Computed values

Na<sub>2</sub>LiFeF<sub>6</sub> (P-3m1) by GGA-PBE → highest spin magnetic moment among all atomic sites 3.915 μB
Zr<sub>9</sub>Cr<sub>4</sub>Si (P6<sub>3</sub>/mmc) by GGA-PBE → highest spin magnetic moment among all atomic sites 0.000 μB
MnS<sub>2</sub> (manganese disulfide) (Pa-3), uniaxially strained by -1.5% along [111] by HSE → highest spin magnetic moment among all atomic sites 1.126 μB [lab value: unstrained MnS2 (pyrite, Pa-3): ordered moment 5 μB (for Mn)]
MnCl<sub>2</sub> (manganese(II) chloride), 2D form by HSE03 (remark: not the ground state) → highest spin magnetic moment among all atomic sites 4.552 μB